DFT results

Q: What does G₀W₀@r²SCAN give for monoclinic LiCd$_{2}$InS$_{4}$ (space group No. 10)?
A: The calculated G0W0 band gap is 2.48 eV.

Task: estimate the G₀W₀@r²SCAN result for orthorhombic BaAlON (space group No. 64).
Answer: calculated G0W0 band gap 3.60 eV

Q: What does G₀W₀@r²SCAN give for orthorhombic CsSi$_{3}$BP$_{4}$ (space group No. 57)?
A: The calculated G0W0 band gap is 2.30 eV.

Q: What does G₀W₀@r²SCAN give for rock-salt BaTe (atoms: as cut)?
A: The calculated G0W0 band gap is 3.02 eV.

Q: What does G₀W₀@r²SCAN give for trigonal BiMgSbO$_{6}$ (space group No. 150)?
A: The calculated G0W0 band gap is 2.15 eV.

Task: estimate the G₀W₀@r²SCAN result for trigonal Ca$_{4}$Ta$_{2}$O$_{9}$ (space group No. 165).
Answer: calculated G0W0 band gap 7.04 eV

Task: estimate the G₀W₀@r²SCAN result for rhombohedral Ga$_{3}$Al$_{2}$O$_{6}$(AsO$_{4}$) (space group No. 148).
Answer: calculated G0W0 band gap 5.18 eV

Q: What does G₀W₀@r²SCAN give for Sr2SF2 (space group P-3m1)?
A: The calculated G0W0 band gap is 5.50 eV.

Q: What does G₀W₀@r²SCAN give for Li2CaSiO4 (space group I-42m)?
A: The calculated G0W0 band gap is 8.69 eV.

Q: What does G₀W₀@r²SCAN give for orthorhombic CsNdMgTe$_{3}$ (space group No. 63) (remark: 4f levels left out)?
A: The calculated G0W0 band gap is 2.98 eV.

Task: estimate the G₀W₀@r²SCAN result for CrSn4O11 (space group P-1).
Answer: calculated G0W0 band gap 3.86 eV

Q: What does G₀W₀@r²SCAN give for BeCO3 (space group P3121)?
A: The calculated G0W0 band gap is 10.07 eV.